Simulation summary

compound	theory	remark	result
1L-SnSe/Sb(0001)	r2SCAN+rVV10 with HSE06 band edges	this method failed a lab check: a barrier's change between two contacts, against spectra	Ec − EF at the interface 0.823 eV; EF − Ev at the interface 0.722 eV
Pm-3m HfIr3(111) on R-3m KLaTe2(01-12), fit 2	r2SCAN+rVV10	this method failed a lab check: work of separation	work of interfacial separation 1.81 J/m2
monolayer CaFI stacked on monolayer SnS2	r2SCAN+rVV10 with HSE06 band edges	this method failed a lab check: barrier for holes	barrier height for holes going from SnS2 to CaFI -0.352 eV
monolayer MoxW1−xSe2 (x = 0.25) stacked on monolayer Sb2Te3	HSE06 with r2SCAN's spin-orbit shift	-	calculated energy gap of Sb2Te3 0.718 eV; calculated energy gap of Mo0.25W0.75Se2 1.74 eV